Simulation summary

At the r2SCAN + T-matrix and Boltzmann transport level, a Sn-for-Si substitution (Sn_{Si}) in 3C-silicon carbide (N_defect = 1E+20 cm-3, zero defect charge) (remark: this method missed its lab check) shows an avg. phonon-defect relaxation rate 1/τ_def (f = 2 THz) of 1.0 ns⁻¹, an avg. phonon-defect relaxation rate 1/τ_def (f = 3 THz) of 10 ns⁻¹, an avg. phonon-defect relaxation rate 1/τ_def (f = 4 THz) of 140 ns⁻¹, an avg. phonon-defect relaxation rate 1/τ_def (f = 6 THz) of 170 ns⁻¹, an avg. phonon-defect relaxation rate 1/τ_def (f = 8 THz) of 71 ns⁻¹ and an avg. phonon-defect relaxation rate 1/τ_def (f = 12 THz) of 61 ns⁻¹.

At the r2SCAN + T-matrix and Boltzmann transport level, a Mo-for-Al substitution (Mo_{Al}) in wurtzite aluminum nitride (space group P6₃mc) (1×10²⁰ cm⁻³ of defects in the +3 charge state, neglecting phonon-carrier scattering) (remark: this method missed its lab check on dopants that give free carriers; the defect's scattering is probably a little low) shows an avg. phonon-defect relaxation rate 1/τ_def (f = 2 THz) of 1.5 ns⁻¹, an avg. phonon-defect relaxation rate 1/τ_def (f = 3 THz) of 11 ns⁻¹, an avg. phonon-defect relaxation rate 1/τ_def (f = 4 THz) of 76 ns⁻¹, an avg. phonon-defect relaxation rate 1/τ_def (f = 6 THz) of 200 ns⁻¹, an avg. phonon-defect relaxation rate 1/τ_def (f = 8 THz) of 150 ns⁻¹ and an avg. phonon-defect relaxation rate 1/τ_def (f = 12 THz) of 200 ns⁻¹.